First-principles data

MS-PBEl predicts that 1T-SiTe2 (P-3m1) has a ⟨v$_F$⟩ of 5.281 10⁵ m/s.
DFT (LDA) gives tetragonal AlZnPd$_2$ (P4/mmm, No. 123) (cell parameters taken from Pd$_2$AuAl) a density of electronic states g(E) within roughly 0.2 eV on either side of the Fermi level of 0.414 states/eV per atom and a ⟨v$_F$⟩ of 6.884 10⁵ m/s.
rVV10 gives orthorhombic aluminium monosulfide (Fmm2, No. 42) a volume per atom of 22.5 A^3/atom.
PET-OMat-S (machine-learned potential) gives Ni3Rh (Pm-3m) a minimum optical phonon frequency ω$_{min}$ at the Γ point (imaginary modes negative) of 170.4 1/cm.
DFT-PBEsol gives cubic W$_3$FeV$_4$ (Im-3m, No. 229) (+1.8% shear deformation between [110] and [001]) a density of electronic states g(E) within roughly 0.2 eV on either side of the Fermi level of 0.541 states/eV per atom, a strain energy of 1.078 meV atom⁻¹ and a τ of 1.514 GPa.
r2SCAN+rVV10 predicts that Ni2GeO6 (C2/m) has a volume per atom of 10.0 A^3/atom.
r2SCAN+rVV10 predicts that trigonal Sn$_4$HfSe$_9$Te (P3m1, No. 156) (cell parameters taken from HfPt$_4$Se$_9$Te) has a calculated VBM–CBM gap of 0.00 eV.
DFT-PBEsol predicts that orthorhombic NbV$_3$N$_4$ (Pmm2, No. 25) has a volume per atom of 9.0 A^3/atom.